First-principles data

Si diffusion along the coincidence interface of Mo(110) with Ti-terminated TiN(111), matched at 14:13 surface cells, rotated by 0.8°, TiN strained by 0.2% and -2.7%
functional: DFT-r2SCAN
remark: this method missed its lab check; an idealized interface; may depend on the cell's width
Si interstitial(cy) migration barrier along [-111]: 2.15 eV
Si interstitial(cy) migration barrier along [1-12]: 2.15 eV